Relaxed structures from a DFT study of N on Si's site near the interface of SiO2 on Si(001)

They can include metastable forms and reference structures, such as a clean host or a free molecule. Learned potentials proposed many of the starting structures, and made any amorphous part.

A periodic cell (H6NO86Si165, net moment 1 μB), relaxed in r2SCAN:
258
Lattice="12.1738 0 0 0 12.1738 0 -0.3008 0.1299 29.8115" pbc="T T T"
O 0.989 8.284 0.015
O 6.015 6.022 0.141
Si 9.37 11.218 0.138
O 3.823 1.358 0.228
Si 2.481 8.919 0.412
O 10.443 10.067 0.495
Si 2.271 0.895 0.552
Si 11.745 7.647 0.648
Si 5.303 1.889 0.711
Si 4.512 5.518 0.651
Si 7.498 6.579 0.714
Si 7.13 10.51 0.662
Si 11.918 3.876 0.75
Si 9.571 3.255 0.923
O 9.872 0.269 1.056
Si 2.335 10.948 1.685
Si 3.542 7.306 1.835
Si 6.132 0.043 1.932
Si 10.931 9.405 1.939
Si 1.126 2.402 1.968
Si 12.115 5.835 2.001
Si 7.216 8.536 1.987
Si 4.836 3.701 2.087
Si 8.452 4.932 2.099
Si 9.665 1.371 2.254
Si 4.193 11.51 3.138
Si 0.537 10.393 3.183
Si 2.934 3.101 3.333
Si 1.782 6.609 3.263
Si 5.327 7.932 3.299
Si 6.653 4.248 3.441
Si 9.068 9.056 3.353
Si 7.803 0.66 3.462
Si 11.595 1.758 3.479
Si 10.306 5.502 3.457
Si 1.133 8.512 4.548
Si 3.573 1.163 4.552
Si 4.767 9.764 4.638
Si 2.372 4.889 4.731
Si 5.959 6.082 4.737
Si 8.469 10.934 4.683
Si -0.02 12.091 4.746
Si 7.212 2.457 4.824
Si 10.956 3.628 4.796
Si 9.661 7.304 4.789
Si 1.828 0.578 6.03
Si 5.327 1.789 6.038
Si 11.534 7.937 6.037
Si 2.942 9.104 5.97
Si 6.621 10.328 6.009
Si 9.079 3.05 6.107
Si 7.795 6.694 6.082
Si 10.289 11.541 6.061
Si 0.645 4.236 6.171
Si 4.14 5.39 6.162
Si 9.776 1.241 7.413
Si 8.339 4.849 7.438
Si 12.089 6.099 7.416
Si 3.552 7.31 7.392
Si 7.209 8.53 7.417
Si 10.897 9.737 7.428
Si 2.389 10.921 7.367
Si 6.041 12.162 7.365
Si 1.507 2.413 7.516
Si 4.501 3.42 7.535
N 3.097 2.62 8.418
Si 7.881 0.652 8.726
Si 11.653 1.899 8.75
Si 4.194 11.589 8.715
Si 6.445 4.207 8.772
Si 10.219 5.499 8.753
Si 1.723 6.756 8.767
Si 5.374 7.937 8.765
Si 9.046 9.14 8.773
Si 0.544 10.412 8.756
Si 3.501 1.434 9.765
Si -0.077 0.066 10.118
Si 7.243 2.462 10.11
Si 10.917 3.699 10.102
Si 5.964 6.091 10.132
Si 9.632 7.303 10.136
Si 1.115 8.582 10.106
Si 4.78 9.785 10.104
Si 8.439 11.003 10.093
Si 2.345 5.04 10.208
Si 5.301 1.919 11.312
Si 1.785 0.775 11.353
Si 2.948 9.176 11.438
Si 6.598 10.422 11.444
Si 9.07 3.119 11.454
Si 0.554 4.316 11.487
Si 7.8 6.689 11.497
Si 11.469 7.945 11.457
Si 10.252 11.645 11.45
Si 4.167 5.556 11.555
Si 5.924 0.112 12.739
Si 2.355 11.058 12.689
Si 9.669 1.318 12.812
Si 4.795 3.664 12.823
Si -0.042 6.139 12.824
Si 7.176 8.572 12.774
Si 10.826 9.791 12.759
Si 1.187 2.512 12.865
Si 8.445 4.882 12.909
Si 3.526 7.408 12.877
Si 0.516 10.39 14.031
Si 7.774 0.793 14.101
Si 8.979 9.222 14.105
Si 4.13 11.595 14.109
Si 11.495 1.926 14.191
Si 10.344 5.538 14.191
Si 5.375 8.02 14.177
Si 3.044 3.044 14.273
Si 6.57 4.244 14.262
Si 1.729 6.738 14.258
Si 9.705 7.431 15.432
Si 8.332 11.108 15.383
Si -0.103 12.18 15.397
Si 5.971 6.186 15.48
Si 1.045 8.613 15.531
Si 4.766 9.829 15.542
Si 3.583 1.135 15.619
Si 10.928 3.733 15.63
Si 2.502 4.924 15.599
Si 7.142 2.417 15.737
Si 7.934 6.61 16.651
Si 10.251 11.478 16.673
Si 1.764 0.138 16.798
Si 2.822 9.394 16.814
Si 6.437 10.961 16.768
Si 8.893 3.573 16.881
Si 0.683 4.352 16.929
Si 11.234 8.509 16.867
Si 5.531 1.075 16.996
Si 4.304 5.601 17.016
O 8.293 5.083 17.122
O 10.677 9.995 17.229
O 2.318 10.862 17.329
O 0.39 5.814 17.588
H 4.792 4.378 17.721
H 10.002 0.201 17.834
O 7.829 7.629 17.922
O 1.237 0.808 18.186
O 1.049 3.396 18.206
O 3.058 8.451 18.151
O 6.902 10.182 18.153
O 9.24 3.134 18.424
O 11.35 7.888 18.376
Si 4.138 7.335 18.651
Si 11.707 6.387 18.831
Si 7.024 8.704 18.812
Si 1.577 2.122 19.047
O 10.368 5.509 18.99
O 5.523 8.124 18.965
Si 4.603 1.357 19.203
O 3.19 2.197 19.241
Si 9.674 4.181 19.595
O 4.332 12.03 19.805
O 3.713 6.744 20.13
O 5.618 2.147 20.192
O 0.42 6.371 20.163
O 7.828 8.843 20.204
O 8.401 4.659 20.441
O 0.783 2.001 20.453
O 10.768 3.448 20.496
H 2.138 11.012 20.579
O 6.069 5.744 20.791
O 10.584 0.897 21.134
O 7.998 1.486 21.082
H 2.405 7.99 21.108
O 8.722 11.161 21.138
Si 3.464 11.4 21.051
Si 11.532 2.221 21.185
Si 4.7 6.373 21.386
Si 6.546 2.042 21.512
Si 7.263 4.941 21.527
Si 8.121 9.714 21.537
Si 9.109 0.459 21.657
Si 0.537 6.954 21.662
O 4.207 10.112 21.692
O 1.721 8.045 21.783
O 6.717 3.534 22.117
O 11.317 7.657 22.059
O 3.341 0.364 22.201
O 5.059 7.712 22.205
O 3.999 5.25 22.311
O 6.721 9.836 22.324
O 9.19 9.034 22.52
O 5.859 1.082 22.634
O 0.773 5.678 22.631
Si 5.236 9.27 22.598
O 11.768 2.658 22.725
O 7.766 5.848 22.773
Si 4.333 1.142 23.206
O 3.897 2.691 23.163
O 9.951 4.565 23.208
Si 10.385 8.237 23.229
O 9.029 0.549 23.274
Si 3.875 4.24 23.57
Si 10.992 3.513 23.861
Si 8.944 5.649 23.867
O 9.735 7.034 24.109
Si 1.073 5.31 24.168
O 11.278 9.147 24.236
O 4.992 9.431 24.201
O 2.453 4.504 24.277
O 11.299 0.233 24.468
Si 9.85 0.932 24.604
O 4.243 0.453 24.678
O -0.097 4.333 24.735
O 5.046 4.516 24.663
O 10.102 2.519 24.771
O 1.145 6.667 25.025
O 1.699 11.985 24.968
O 4.809 7.049 25.135
O 8.381 5.106 25.273
Si 5.442 8.501 25.457
O 7.068 8.481 25.617
Si 0.223 12.15 25.614
Si 11.182 9.368 25.848
Si 3.091 12.269 25.761
O 9.072 0.427 25.908
Si 4.947 5.612 25.853
O 9.592 9.407 26.126
O -0.244 10.744 26.309
Si 1.128 7.366 26.48
O 2.27 8.514 26.502
O 0.319 1.309 26.575
O 11.874 8.126 26.644
Si 8.075 9.246 26.643
O 2.916 1.385 26.736
O 3.319 10.997 26.729
Si 7.747 5.062 26.752
O 3.675 5.234 26.755
O 6.276 5.728 26.754
O 7.462 10.735 26.838
O 4.827 8.967 26.886
O 7.463 3.54 27.2
Si 8.287 12.079 27.2
Si 3.331 9.47 27.258
Si 1.564 1.916 27.466
O 1.757 3.537 27.628
O 1.396 6.196 27.591
O 7.278 1.022 27.767
Si 2.488 4.994 27.814
O 8.73 5.861 27.768
O 8.166 8.449 28.047
Si 7.288 2.501 28.418
O 9.325 11.716 28.387
Si 8.747 7.13 28.81
O 3.026 9.366 28.848
O 1.281 1.194 28.893
H -0.16 4.247 29.151
H 6.041 10.415 29.233
O 5.891 2.588 29.251
O 3.189 5.142 29.271
O 10.281 7.401 29.333
O 8.557 2.781 29.373

A periodic cell (H6NO86Si165, net moment 1 μB), relaxed in r2SCAN:
258
Lattice="12.1738 0 0 0 12.1738 0 -0.3008 0.1299 29.8115" pbc="T T T"
O 0.99 8.341 0.029
O 6.024 6.065 0.144
Si 9.412 11.276 0.126
O 3.847 1.395 0.226
Si 2.486 8.963 0.426
O 10.47 10.121 0.515
Si 2.295 0.936 0.558
Si 7.163 10.593 0.641
Si 5.323 1.93 0.718
Si 4.52 5.559 0.655
Si 7.51 6.625 0.707
Si 11.751 7.705 0.67
Si 11.951 3.927 0.756
Si 9.608 3.302 0.92
O 9.936 0.343 1.009
Si 2.353 10.998 1.709
Si 3.552 7.349 1.839
Si 6.146 0.091 1.948
Si 7.248 8.614 1.938
Si 1.157 2.448 1.972
Si 12.133 5.886 2.011
Si 10.953 9.476 1.97
Si 4.853 3.744 2.089
Si 8.48 4.976 2.08
Si 9.711 1.408 2.238
Si 5.365 8.037 3.235
Si 0.563 10.466 3.229
Si 4.199 11.575 3.177
Si 2.954 3.152 3.344
Si 1.796 6.651 3.283
Si 7.85 0.696 3.442
Si 6.683 4.296 3.417
Si 9.073 9.111 3.353
Si 11.629 1.794 3.479
Si 10.321 5.54 3.46
Si 3.571 1.236 4.602
Si 6.043 6.208 4.622
Si 1.152 8.562 4.561
Si 4.777 9.809 4.646
Si 8.472 10.977 4.694
Si 7.258 2.498 4.79
Si 10.985 3.657 4.788
Si 2.4 4.927 4.754
Si 9.685 7.356 4.777
Si 0.019 12.181 4.816
Si 5.377 1.85 6.015
Si 4.256 5.566 6.012
Si 11.549 7.979 6.035
Si 2.951 9.154 5.99
Si 6.61 10.39 6.032
Si 9.108 3.078 6.097
Si 7.826 6.753 6.066
Si 10.294 11.57 6.071
Si 1.853 0.7 6.16
Si 0.651 4.266 6.191
Si 4.905 3.742 7.289
Si 5.983 0.047 7.393
Si 9.693 1.235 7.416
Si 8.462 4.918 7.408
Si -0.055 6.137 7.398
Si 3.578 7.34 7.383
Si 7.206 8.571 7.417
Si 10.89 9.753 7.433
Si 2.366 10.957 7.393
Si 1.346 2.514 7.717
Si 7.825 0.654 8.742
Si 6.626 4.308 8.744
Si 1.806 6.557 8.742
Si 4.109 11.721 8.75
Si 11.514 1.834 8.784
Si 10.292 5.511 8.756
Si 5.368 7.992 8.769
Si 9.042 9.143 8.779
Si 0.55 10.332 8.773
N 2.528 2.909 9.074
Si 3.317 1.506 9.965
Si 2.344 4.517 9.963
Si 7.188 2.476 10.102
Si 10.857 3.662 10.125
Si 5.954 6.108 10.115
Si 9.622 7.288 10.133
Si 1.144 8.434 10.079
Si 4.732 9.851 10.102
Si 8.407 10.995 10.1
Si 12.068 12.169 10.138
Si 5.261 1.904 11.337
Si 4.106 5.371 11.403
Si 11.47 7.897 11.449
Si 2.927 9.119 11.424
Si 6.57 10.402 11.447
Si 1.7 0.66 11.476
Si 9.011 3.092 11.47
Si 0.545 4.225 11.459
Si 7.784 6.668 11.498
Si 10.22 11.602 11.466
Si 5.898 0.081 12.742
Si 2.3 10.946 12.743
Si 9.639 1.286 12.818
Si 4.782 3.628 12.845
Si -0.046 6.069 12.789
Si 3.485 7.268 12.765
Si 7.148 8.54 12.765
Si 10.805 9.738 12.76
Si 1.129 2.454 12.911
Si 8.409 4.855 12.917
Si 7.749 0.751 14.105
Si 5.323 7.925 14.108
Si 8.953 9.169 14.101
Si 0.468 10.319 14.076
Si 4.1 11.542 14.104
Si 11.443 1.884 14.232
Si 10.334 5.482 14.168
Si 1.714 6.678 14.227
Si 3.015 2.995 14.274
Si 6.547 4.212 14.282
Si 9.689 7.371 15.416
Si 8.313 11.059 15.377
Si -0.138 12.133 15.425
Si 5.944 6.154 15.483
Si 1.021 8.533 15.537
Si 4.733 9.748 15.497
Si 3.554 1.083 15.614
Si 10.889 3.701 15.648
Si 2.48 4.878 15.59
Si 7.116 2.37 15.74
Si 7.914 6.573 16.645
Si 6.403 10.894 16.736
Si 10.218 11.418 16.69
Si 1.745 0.086 16.805
Si 2.803 9.335 16.8
Si 8.852 3.537 16.893
Si 0.663 4.311 16.924
Si 11.21 8.443 16.864
Si 5.503 1.017 16.982
Si 4.278 5.558 17.014
O 8.242 5.044 17.132
O 10.651 9.928 17.22
O 2.301 10.804 17.31
O 0.395 5.77 17.6
H 4.775 4.332 17.71
H 9.957 0.119 17.865
O 7.833 7.606 17.908
O 3.055 8.411 18.146
O 6.866 10.139 18.134
O 1.252 0.747 18.21
O 1.034 3.335 18.182
O 9.194 3.094 18.436
O 11.327 7.836 18.378
Si 4.128 7.29 18.65
Si 11.691 6.337 18.831
Si 7.014 8.668 18.801
Si 1.578 2.082 19.044
O 10.351 5.457 18.961
O 5.522 8.066 18.957
Si 4.599 1.327 19.196
O 3.19 2.177 19.234
Si 9.654 4.145 19.593
O 4.317 12.008 19.81
O 3.704 6.718 20.136
O 5.626 2.118 20.174
O 0.387 6.318 20.174
O 7.82 8.831 20.19
O 0.786 1.981 20.453
O 10.759 3.416 20.482
O 8.4 4.647 20.452
H 2.12 11.009 20.604
O 6.067 5.74 20.796
O 10.59 0.876 21.141
O 8.008 1.492 21.087
H 2.404 7.948 21.076
O 8.701 11.16 21.118
Si 3.451 11.393 21.064
Si 11.534 2.203 21.182
Si 4.697 6.364 21.393
Si 6.546 2.032 21.502
Si 7.257 4.932 21.532
Si 8.114 9.707 21.52
Si 9.108 0.448 21.652
Si 0.531 6.937 21.657
O 1.707 8.039 21.735
O 4.199 10.109 21.703
O 6.7 3.524 22.11
O 11.317 7.645 22.063
O 3.34 0.366 22.207
O 5.047 7.708 22.208
O 4.004 5.244 22.324
O 6.719 9.82 22.317
O 9.2 9.043 22.496
O 5.861 1.072 22.625
O 0.793 5.677 22.639
Si 5.232 9.265 22.601
O 11.773 2.666 22.714
O 7.759 5.836 22.781
Si 4.339 1.139 23.209
O 3.908 2.69 23.179
O 9.97 4.592 23.199
Si 10.385 8.246 23.221
O 9.033 0.526 23.271
Si 3.884 4.237 23.588
Si 10.998 3.525 23.847
Si 8.949 5.66 23.865
O 9.72 7.055 24.105
Si 1.084 5.31 24.178
O 11.28 9.158 24.225
O 4.994 9.435 24.203
O 2.463 4.503 24.297
O 11.311 0.257 24.467
Si 9.854 0.941 24.591
O 4.256 0.452 24.681
O 10.09 2.533 24.74
O -0.09 4.332 24.734
O 5.056 4.521 24.677
O 1.153 6.67 25.033
O 1.708 12.005 24.967
O 4.822 7.059 25.141
O 8.401 5.117 25.277
Si 5.446 8.515 25.464
O 7.072 8.505 25.623
Si 0.232 12.169 25.614
Si 11.188 9.383 25.837
Si 3.099 12.283 25.763
O 9.079 0.451 25.9
Si 4.962 5.624 25.862
O 9.598 9.43 26.113
O -0.235 10.757 26.298
Si 1.132 7.379 26.483
O 2.273 8.528 26.512
O 0.331 1.323 26.582
O 11.877 8.14 26.635
Si 8.084 9.274 26.639
O 2.928 1.403 26.734
O 3.319 11.012 26.733
Si 7.769 5.087 26.757
O 3.69 5.254 26.767
O 6.294 5.745 26.758
O 7.473 10.764 26.836
O 4.828 8.982 26.891
O 7.489 3.565 27.208
Si 8.308 12.103 27.198
Si 3.333 9.488 27.266
Si 1.578 1.933 27.469
O 1.772 3.555 27.632
O 1.402 6.213 27.597
O 7.312 1.047 27.786
Si 2.498 5.014 27.821
O 8.752 5.898 27.766
O 8.182 8.486 28.046
Si 7.32 2.53 28.428
O 9.365 11.73 28.366
Si 8.761 7.167 28.811
O 1.301 1.217 28.899
O 3.029 9.398 28.857
H -0.119 4.297 29.16
H 6.079 10.509 29.207
O 5.925 2.62 29.264
O 3.196 5.172 29.28
O 8.593 2.819 29.375
O 10.286 7.453 29.356

A periodic cell (H6NO86Si165, charge +1), relaxed in r2SCAN:
258
Lattice="12.1738 0 0 0 12.1738 0 -0.3008 0.1299 29.8115" pbc="T T T"
O 0.976 8.33 0.03
O 5.998 6.053 0.143
Si 9.344 11.248 0.148
O 3.819 1.389 0.236
Si 2.473 8.956 0.414
Si 2.266 0.928 0.549
O 10.436 10.117 0.517
Si 4.496 5.547 0.649
Si 5.298 1.921 0.715
Si 7.483 6.608 0.709
Si 11.733 7.697 0.66
Si 7.105 10.541 0.665
Si 11.908 3.915 0.752
Si 9.565 3.281 0.926
O 9.803 0.291 1.098
Si 2.328 10.989 1.698
Si 3.53 7.338 1.834
Si 6.12 0.079 1.948
Si 1.115 2.435 1.965
Si 12.101 5.876 2.004
Si 7.204 8.567 1.98
Si 10.924 9.462 1.962
Si 4.823 3.733 2.089
Si 8.435 4.958 2.091
Si 9.633 1.41 2.281
Si 0.538 10.452 3.212
Si 4.18 11.556 3.159
Si 2.919 3.139 3.333
Si 1.77 6.651 3.264
Si 5.316 7.975 3.29
Si 6.638 4.28 3.441
Si 10.282 5.542 3.445
Si 9.047 9.099 3.356
Si 7.763 0.71 3.502
Si 11.585 1.785 3.475
Si 3.552 1.216 4.576
Si 1.126 8.555 4.553
Si 4.76 9.801 4.641
Si 2.359 4.925 4.728
Si 5.967 6.13 4.714
Si 8.452 10.972 4.693
Si 10.918 3.654 4.766
Si 9.648 7.343 4.782
Si -0.016 12.162 4.793
Si 7.155 2.511 4.869
Si 11.521 7.974 6.027
Si 2.933 9.157 5.973
Si 6.603 10.367 6.021
Si 1.843 0.664 6.104
Si 5.256 1.845 6.11
Si 9.062 3.075 6.104
Si 0.595 4.292 6.133
Si 4.142 5.471 6.127
Si 7.789 6.732 6.079
Si 10.28 11.565 6.066
Si 9.742 1.253 7.405
Si 8.357 4.884 7.423
Si 12.068 6.129 7.396
Si 3.552 7.358 7.382
Si 7.2 8.563 7.42
Si 10.887 9.754 7.428
Si 2.374 10.96 7.386
Si 6.019 12.201 7.385
Si 1.401 2.54 7.57
Si 4.517 3.587 7.584
Si 7.867 0.662 8.736
N 2.962 3.076 8.747
Si 1.767 6.62 8.723
Si 4.16 11.679 8.727
Si 11.598 1.872 8.771
Si 6.495 4.258 8.786
Si 10.228 5.5 8.752
Si 5.364 7.982 8.767
Si 9.044 9.145 8.776
Si 0.556 10.35 8.759
Si 3.481 1.501 9.909
Si 2.45 4.639 9.921
Si 7.238 2.473 10.112
Si 10.892 3.679 10.106
Si 5.978 6.124 10.13
Si 9.634 7.298 10.132
Si 1.147 8.475 10.087
Si 4.762 9.837 10.112
Si 8.437 11.004 10.096
Si -0.071 12.194 10.116
Si 1.754 0.731 11.403
Si 5.34 1.907 11.368
Si 0.619 4.215 11.394
Si 4.155 5.423 11.439
Si 11.486 7.909 11.443
Si 2.947 9.137 11.423
Si 6.603 10.409 11.447
Si 9.062 3.101 11.468
Si 7.814 6.679 11.503
Si 10.256 11.621 11.453
Si 0.017 6.073 12.748
Si 10.837 9.758 12.749
Si 2.351 11.001 12.7
Si 5.941 0.075 12.763
Si 9.674 1.294 12.816
Si 4.814 3.644 12.848
Si 3.511 7.307 12.789
Si 7.181 8.552 12.768
Si 1.179 2.477 12.888
Si 8.448 4.863 12.911
Si 0.511 10.357 14.04
Si 7.79 0.765 14.115
Si 10.389 5.485 14.14
Si 5.36 7.948 14.117
Si 8.991 9.189 14.096
Si 4.129 11.56 14.105
Si 11.487 1.902 14.21
Si 1.742 6.69 14.226
Si 3.049 3.011 14.275
Si 6.587 4.226 14.281
Si 9.739 7.38 15.39
Si 8.345 11.071 15.382
Si -0.1 12.152 15.405
Si 5.979 6.168 15.48
Si 1.058 8.563 15.51
Si 4.764 9.768 15.5
Si 3.585 1.099 15.617
Si 10.93 3.713 15.634
Si 2.509 4.891 15.593
Si 7.148 2.385 15.746
Si 7.957 6.593 16.629
Si 6.433 10.914 16.741
Si 10.258 11.438 16.679
Si 1.772 0.099 16.802
Si 11.248 8.461 16.846
Si 2.836 9.347 16.794
Si 8.893 3.554 16.887
Si 0.692 4.321 16.928
Si 5.531 1.035 16.992
Si 4.312 5.565 17.01
O 8.288 5.064 17.111
O 10.694 9.947 17.198
O 2.327 10.814 17.3
O 0.419 5.779 17.598
H 4.807 4.331 17.691
H 10.007 0.143 17.852
O 7.878 7.638 17.878
O 3.083 8.414 18.131
O 6.889 10.154 18.134
O 1.262 0.755 18.2
O 1.05 3.339 18.18
O 9.236 3.115 18.426
O 11.36 7.85 18.354
Si 4.155 7.296 18.645
Si 11.719 6.356 18.831
Si 7.045 8.678 18.792
O 5.557 8.063 18.929
Si 1.587 2.084 19.047
O 10.379 5.477 18.971
Si 4.609 1.331 19.207
O 3.199 2.178 19.229
Si 9.681 4.161 19.598
O 4.327 12.008 19.804
O 3.727 6.727 20.126
O 5.631 2.123 20.183
O 0.419 6.355 20.169
O 7.841 8.831 20.184
O 8.414 4.653 20.442
O 0.791 1.978 20.451
O 10.779 3.426 20.488
H 2.129 11.008 20.593
O 6.079 5.735 20.792
O 10.593 0.881 21.145
O 8.009 1.478 21.082
H 2.418 7.98 21.101
O 8.723 11.152 21.128
Si 3.459 11.389 21.06
Si 11.541 2.203 21.19
Si 4.71 6.361 21.39
Si 6.555 2.03 21.51
Si 7.272 4.932 21.529
Si 8.125 9.703 21.523
Si 9.114 0.446 21.66
Si 0.546 6.95 21.665
O 4.202 10.1 21.692
O 1.728 8.043 21.77
O 6.721 3.523 22.11
O 11.329 7.658 22.064
O 3.349 0.361 22.201
O 5.06 7.704 22.205
O 4.007 5.242 22.314
O 6.722 9.823 22.303
O 9.193 9.024 22.506
O 5.865 1.075 22.633
O 0.787 5.676 22.634
Si 5.238 9.262 22.595
O 11.78 2.657 22.723
O 7.772 5.838 22.776
Si 4.34 1.14 23.209
O 3.906 2.69 23.171
O 9.965 4.571 23.205
Si 10.389 8.239 23.227
O 9.026 0.533 23.277
Si 3.882 4.238 23.579
Si 11.001 3.514 23.856
Si 8.955 5.651 23.867
O 9.738 7.039 24.108
Si 1.081 5.31 24.172
O 11.27 9.159 24.236
O 4.999 9.434 24.197
O 2.462 4.507 24.289
O 11.297 0.236 24.47
Si 9.848 0.934 24.602
O 4.247 0.455 24.682
O -0.089 4.33 24.736
O 5.052 4.521 24.672
O 10.1 2.522 24.757
O 1.147 6.671 25.027
O 1.698 11.997 24.968
O 4.808 7.059 25.142
O 8.396 5.114 25.279
Si 5.44 8.512 25.46
O 7.066 8.498 25.628
Si 0.222 12.157 25.614
Si 11.178 9.378 25.847
Si 3.089 12.282 25.762
O 9.073 0.445 25.915
Si 4.951 5.621 25.858
O 9.59 9.423 26.136
O -0.242 10.751 26.311
Si 1.124 7.377 26.477
O 2.264 8.527 26.509
O 0.316 1.317 26.576
O 11.869 8.133 26.642
Si 8.071 9.269 26.647
O 2.914 1.4 26.736
O 3.312 11.013 26.737
Si 7.756 5.085 26.754
O 3.684 5.244 26.769
O 6.283 5.745 26.756
O 7.46 10.758 26.848
O 4.821 8.982 26.888
O 7.475 3.566 27.216
Si 8.281 12.104 27.204
Si 3.325 9.486 27.258
Si 1.56 1.931 27.46
O 1.752 3.551 27.63
O 1.394 6.211 27.594
O 7.268 1.046 27.77
Si 2.484 5.008 27.812
O 8.735 5.892 27.773
O 8.156 8.482 28.06
Si 7.288 2.522 28.422
O 9.312 11.754 28.406
Si 8.74 7.161 28.811
O 1.277 1.217 28.895
O 3.019 9.392 28.853
H -0.167 4.28 29.154
H 5.999 10.456 29.246
O 5.894 2.617 29.265
O 3.173 5.159 29.28
O 8.556 2.789 29.387
O 10.265 7.445 29.356
